Simulation summary

At the PBE0 level, LaYCr₂O₆ (lanthanum yttrium chromium oxide) [R3] (P = 2.5 GPa) shows a calculated direct gap Eg,dir of 5.235 eV and a highest spin moment of any atom of 2.824 Bohr magnetons. At the DFT (r2SCAN) level, Hf1 O9 Si3 Sr1 [P6̄c2] (keeping the BaHfSi₃O₉ lattice) shows a calculated direct gap Eg,dir of 5.300 eV. According to mBJ, NaLaPb2O6 [I-42m] (on the lattice of NaLaSn2O6) has a calculated direct gap Eg,dir of 1.185 eV. At the hybrid DFT (HSE06) level, PbTi₃O₈ (lead titanium oxide) [Cmmm] shows a calculated direct gap Eg,dir of 2.509 eV.